DFT results

GaAs (space group F-43m), Sn_Ga at the (111) extrinsic stacking fault, q = +1, with respect to the same defect in the bulk on the polar fault's low-energy side | HSE06 on r2SCAN geometries (VASP) (remark: not checked against measurements; uncertain by about 0.005 eV from the potential step across the fault) | site energy (1.2 Å from the fault's middle towards the anion face, in cubic stacking) -0.011 eV | site energy (2.0 Å from the fault's middle towards the cation face, in hexagonal stacking) -0.026 eV
gaseous PF3, name: phosphorus trifluoride | B2GP-PLYP-D3(BJ)//ωB97X-D3(BJ) | vertical ionization energy 12.14 eV
Al (space group Fm-3m), unsupported 1.83-nm-thick nanosheet with (110) faces, made, number of atomic layers N = 13 | PBEsol on rescaled r2SCAN geometries (remark: not checked against measurements) | excess energy over the bulk crystal (0 K) 0.126 eV/atom | excess energy per nominal surface area (0 K) 1.15 J/m²
the aqueous equilibrium [Zn(H2O)6]²⁺ + C4H5NO4²⁻ ⇌ [Zn(C4H5NO4)(H2O)3] + 3 H2O, ligand, in any protonation state: L-aspartate | ωB97M-V/SMD//B3LYP-D4 with 12 explicit outer waters (remark: this method missed its lab check; the method's mean absolute error on like measurements is 1.8 log units) | log10 of the binding constant at 25 °C 9.6 | standard Gibbs energy of reaction at 25 °C -54.9 kJ/mol
gaseous Co(CO)(NO), name: carbonyl(nitrosyl)cobalt | ωB97M-V//ωB97X-D3(BJ) (remark: not checked against measurements; spin-contaminated) | adiabatic ionization energy 7.19 eV | vertical electron affinity 0.95 eV | adiabatic electron affinity 1.51 eV
clean W(110), reaction C5H7O2* + NH3 → Hacac + NH2* at a full inhibitor layer of acetylacetone (enol) (bound by Hacac → C5H7O2* + ½ H2; 2.7 per nm²), 10 Pa gas pressure, 1.48 nm² cell | transition-state theory on optB88-vdW//r2SCAN+rVV10 (remark: r2SCAN+rVV10 missed its lab check on layers' densities and losses; the loss may only thin the layer) | log10 of the net rate per site in s⁻¹, ignoring competing reactions (150 °C) -12.6 | log10 of the net rate per site in s⁻¹, ignoring competing reactions (250 °C) -8.7 | log10 of the net rate per site in s⁻¹, ignoring competing reactions (350 °C) -6.0 | log10 of the net rate per site in s⁻¹, ignoring competing reactions (450 °C) -4.2
C54-TiSi<sub>2</sub>, Y replacing Ti | DFT-PBEsol (remark: not checked against measurements) | change in formation energy at a hydrostatic volume change of -1.5% 211 meV | change in formation energy at a hydrostatic volume change of +1.5% -206 meV | change in formation energy at -2% biaxial strain in the (001) plane 436 meV | change in formation energy at +2% biaxial strain in the (001) plane -399 meV | change in formation energy at -1% strain under uniaxial stress along [100] 96 meV | change in formation energy at +1% strain under uniaxial stress along [100] -95 meV
the gas-phase ion-pair formation e⁻ + AlH2(OEt) → AlH(OEt)⁺ + H⁻ + e⁻ | r2SCAN-D4//ωB97X-D3(BJ) (remark: not checked against measurements) | thermochemical threshold energy at 0 K 9.63 eV